Calculated properties

Within SevenNet-l3i5 (machine-learned potential), Al4PtRhCo (space group C2/m) is found to have a ΔE_mix vs. R-3m Co2PtAl4 and R-3m Rh2PtAl4 of -0.475 meV/atom.